Pd<sub>4</sub>ZrHf<sub>3</sub>Ge<sub>4</sub> in Pm, monoclinic; r²SCAN+D3(BJ)+SOC; cell volume per atom 17 Å³/atom
Pt<sub>5</sub>PdFe<sub>2</sub> in I4/mmm, tetragonal; EAM (force field) (remark: not the ground state); cell volume per atom 14 Å³/atom
AlFeMnMo in F-43m, cubic; MACE-MPA-0 (machine-learned potential); cell volume per atom 13 Å³/atom
NbRb<sub>3</sub>Se<sub>2</sub>Te<sub>2</sub> in Fmm2, orthorhombic; HSE06; cell volume per atom 41 Å³/atom
Al<sub>2</sub>Ir<sub>3</sub>Mn in P-3m1, trigonal; PBEsol; cell volume per atom 13 Å³/atom
orthorhombic LaYO3 in Pnma; PBEsol; cell volume per atom 15 Å³/atom
Ag<sub>3</sub>TeSe<sub>3</sub>F in R3m, rhombohedral; SevenNet-0 (machine-learned potential); cell volume per atom 27 Å³/atom